DFT results

Q: What does DFT-r2SCAN give for a (112) slab of CaRu2GeN (Cmcm)?
A: The surface energy per unit area is 1.33 J m⁻².

Q: What does DFT-r2SCAN give for a (11-20) slab of SrAlSiH (P3m1)?
A: The surface energy per unit area is 1.00 J m⁻².

Task: estimate the DFT-r2SCAN result for a (001) slab of TaCo4Be3 (P4/mmm) (no spin).
Answer: surface energy per unit area 2.94 J m⁻²

Task: estimate the DFT-r2SCAN result for a (012) slab of MoCoSi (Pnma).
Answer: surface energy per unit area 2.65 J m⁻²

Q: What does DFT-r2SCAN give for a (111) slab of Ba3Al2P4 (Pnma)?
A: The surface energy per unit area is 0.66 J m⁻².

Task: estimate the DFT-r2SCAN result for a (112) slab of Ni2MnGa (I4/mmm).
Answer: surface energy per unit area 1.68 J m⁻²

Q: What does DFT-r2SCAN give for a (101) slab of strontium lutetium oxide (SrLu2O4) (Pnma)?
A: The surface energy per unit area is 1.43 J m⁻².

Q: What does r2SCAN+rVV10 give for a (310) slab of Hg2CdSe2S (Cmc21)?
A: The surface energy per unit area is 0.33 J m⁻².

Q: What does DFT-r2SCAN give for a (011) slab of LiCaN (Pnma)?
A: The surface energy per unit area is 0.77 J m⁻².

Q: What does DFT-r2SCAN give for the (001) surface of K2Ga3 (I4/mmm)?
A: The surface energy per unit area is 0.34 J m⁻².

Task: estimate the DFT-r2SCAN result for a (111) slab of FeNiPt6 (P4/mmm).
Answer: surface energy per unit area 1.97 J m⁻²

Task: estimate the DFT-r2SCAN result for a (101) slab of LiCdPS4 (I-4).
Answer: surface energy per unit area 0.29 J m⁻²

Task: estimate the DFT-r2SCAN result for a (100) slab of Hf3SiO8 (I-42m).
Answer: surface energy per unit area 1.53 J m⁻²

Task: estimate the DFT-r2SCAN result for a (112) slab of Ti2NbZn (I4/mmm).
Answer: surface energy per unit area 2.00 J m⁻²

Task: estimate the r2SCAN+rVV10 result for a (310) slab of Zn2Sn2As3P (C2).
Answer: surface energy per unit area 0.91 J m⁻²

Task: estimate the DFT-r2SCAN result for the (111) surface of BaNiH4 (Cmcm) (no spin).
Answer: surface energy per unit area 0.40 J m⁻²

Q: What does r2SCAN+U give for a (121) slab of NaDyTi2O6 (Imm2)?
A: The surface energy per unit area is 1.20 J m⁻².

Task: estimate the DFT-r2SCAN result for the (001) surface of Fe5SiB2 (I4/mcm).
Answer: surface energy per unit area 2.30 J m⁻²

Q: What does DFT-r2SCAN give for a (021) slab of Tl4SiS4 (Cc)?
A: The surface energy per unit area is 0.15 J m⁻².

Q: What does DFT (LDA) give for a (21-30) slab of Zr5Al3N (P63/mcm)?
A: The surface energy per unit area is 2.02 J m⁻².

Q: What does DFT-r2SCAN give for a (100) slab of barium tritelluride (BaTe3) (P-421m)?
A: The surface energy per unit area is 0.27 J m⁻².

Q: What does DFT-r2SCAN give for a (10-11) slab of LuRuGe (P-62m)?
A: The surface energy per unit area is 1.91 J m⁻².

Task: estimate the r2SCAN+U result for a (211) slab of MgMo2O4 (Fd-3m) (remark: may be polar).
Answer: surface energy per unit area 1.87 J m⁻²

Q: What does r2SCAN+rVV10 give for a (021) slab of SrIn2I8 (C2/m)?
A: The surface energy per unit area is 0.16 J m⁻².